First-principles data

wurtzite AlN (P63mc), Hf on Al's site next to Si on Al's site, charge -1, spin 1/2, about Cs symmetry, nucleus: Al with 4 N at 1.88 to 1.90 Å, 5.5 Å from the atom with the most spin, mean of 2 alike
functional: PBEsol on HSE06 geometries
²⁷Al quadrupolar coupling constant: 2.34 MHz
site spin magnetisation (Voronoi-cell integration): 0.004 electrons

α-Al2O3, Hf–vacancy defect pair (HfAl–VAl), charge 0, spin 1, about C1 symmetry, nucleus: Al with 6 O at 1.82 to 1.98 Å, 1.93 Å from the atom with the most spin, mean of 2 alike
functional: PBEsol on HSE06 geometries
²⁷Al quadrupolar coupling constant: 3.33 MHz
site spin magnetisation (Voronoi-cell integration): -0.003 electrons